Calculated properties

Task: estimate the DFT-PBE result for a 2D form of BiSb5Se6Te3 (remark: doubtful: the cell and its end members may not have kept one structure).
Answer: ΔE_mix vs. isostructural 2D Bi2Se2Te and 2D Sb2Se2Te -0.479 meV atom⁻¹